Computed values

* InN, (110) film, about 8 Å thick, with Ga for the outermost In: HSE06 calculated band gap 0.00 eV